Crystal & Space group & Functional & Remark & Energy of mixing from Pt and Au in the Fm-3m structure [meV/atom] \\
\hline
PtAu & P4/mmm & EAM (force field) & doubtful: the cell and its end members may not have kept one structure & 47.12 \\